Calculated properties

[r2SCAN+rVV10] CuHg2GaTe4 (copper mercury gallium telluride) (I-42m, #121) (remark: may be too low, without LO-TO splitting): highest phonon frequency = 202 cm-1
[r2SCAN+U] Mg30NiVO32 (magnesium nickel vanadium oxide) (P4/mmm, #123), at 300 K: frequency below which heat is carried (50%) = 72 cm-1, frequency below which heat is carried (90%) = 315 cm-1